With a collision-limit estimate on PBE0-D3(BJ), we obtain for the gas-phase reaction [GaMe2I]2 → 2 GaMe2I (remark: not checked against measurements) a log10 of the upper-bound first-order rate constant (s⁻¹) in the high-pressure limit at 200 °C of 8.1, a log10 of the upper-bound first-order rate constant (s⁻¹) in the high-pressure limit at 300 °C of 9.9 and a log10 of the upper-bound first-order rate constant (s⁻¹) in the high-pressure limit at 400 °C of 11.2.

Calculations on the gas-phase bond fission of NbO2 yielding NbO + O with r²SCAN-D4//ωB97X-D3(BJ) (remark: not checked against measurements) yield a bond dissociation energy (BDE) at 0 K of 6.64 eV.

With DFT-HSE06, we obtain for Li_Si in 4H-silicon carbide (at the 2a Wyckoff position with 4 C nearest neighbours, average distance 1.88 Å) (remark: a charge may not be stable) a most positive thermodynamically stable charge state of 1 e and a minimum stable charge state of -3 e.

Calculations on Ge_Se in monoclinic arsenic triselenide (#14) (2-fold As-coordinated 4e site, d_avg = 2.43 Å, growth conditions minimizing the formation energy, μ_Ge = -0.44 eV and μ_Se = -0.23 eV with the elemental references set to zero) with r²SCAN+rVV10 with HSE06 band edges (remark: not checked against measurements) yield a formation energy in the +2 charge state with the Fermi level at the valence band maximum of 0.85 eV, a formation energy in the +1 charge state with the Fermi level at the valence band maximum of 1.54 eV, a formation energy in the 0 charge state with the Fermi level at the valence band maximum of 1.86 eV, a formation energy in the -1 charge state with the Fermi level at the valence band maximum of 3.00 eV, a formation energy in the -2 charge state with the Fermi level at the valence band maximum of 4.40 eV and an energy of defect formation with the Fermi level at the gap centre of 1.86 eV.